Calculated properties

Q: What does VASP (PBEsol with hybrid band edges) give for 4H-SiC:Al ([Al] = 10^20.2 cm⁻³, growth temperature 2200 °C, anion share 1)?
A: The log10 of the hole concentration in cm⁻³ is 17.84, the log₁₀ of the concentration of compensating charges in cm⁻³ is 17.87 and the thermodynamic supersaturation is -0.126 eV.

Q: What does VASP (PBEsol with hybrid band edges) give for Ge, doped with 10^19.5 cm⁻³ Ga, grown at 900 °C?
A: The log10 of the hole concentration in cm⁻³ is 19.50 and the acceptor level above the valence band maximum is 0.00817 eV.

Q: What does our DFT code (r2SCAN) give for gallium-doped Si–45% Ge alloy grown at 600 °C with a dopant concentration of 10^20 cm⁻³?
A: The log10 of the hole concentration in cm⁻³ is 20.00, the common logarithm of the solubility per cubic centimeter is 20.27 and the thermodynamic supersaturation is -0.118 eV.

Task: estimate the VASP (PBEsol with hybrid band edges) result for boron-doped silicon with a dopant concentration of 10^20.25 cm⁻³, grown at 500 °C under a hydrogen partial pressure of 10^0 bar and subsequently annealed at 500 °C.
Answer: log10 of the hole concentration in cm⁻³ 20.24, log₁₀ of the concentration of compensating charges in cm⁻³ 12.03 and thermodynamic supersaturation 0.757 eV

Task: estimate the VASP (PBEsol with hybrid band edges) result for co-doped GeSi alloy (Si fraction 45%, Ga doping 10^19.5/cm³, Sn doping 10^20/cm³, growth temperature 900 °C).
Answer: log10 of the hole concentration in cm⁻³ 19.50, acceptor level above the valence band maximum 0.0239 eV, log₁₀ of the concentration of compensating charges in cm⁻³ 12.68 and thermodynamic supersaturation -0.207 eV

Task: estimate the DFT code (r2SCAN) result for GaP doped to 10^17.2 cm⁻³ with zinc, grown at 900 °C in 10^−2 bar of hydrogen with the anion chemical potential a fraction 0.6 of the way from the anion-poor to the anion-rich limit, and subsequently annealed at 500 °C.
Answer: log10 of the hole concentration in cm⁻³ 17.16, acceptor level above the valence band maximum 0.0431 eV and thermodynamic supersaturation -1.35 eV

Task: estimate the VASP (PBEsol with hybrid band edges) result for ZnTe with P impurities at 10^16.9 cm⁻³, grown at 650 °C under conditions corresponding to 1 on a scale from anion-poor (0) to anion-rich (1).
Answer: log10 of the hole concentration in cm⁻³ 16.95, acceptor level above the valence band maximum 0.0447 eV, log₁₀ of the concentration of compensating charges in cm⁻³ 12.92 and thermodynamic supersaturation -0.197 eV

Task: estimate the VASP (PBEsol) result for GaSb with Be impurities at 10^20.27 cm⁻³, grown at 700 °C under conditions corresponding to 0.82 on a scale from anion-poor (0) to anion-rich (1).
Answer: log10 of the hole concentration in cm⁻³ 20.27, acceptor level above the valence band maximum 0.0100 eV, log₁₀ of the concentration of compensating charges in cm⁻³ 16.06 and thermodynamic supersaturation -0.160 eV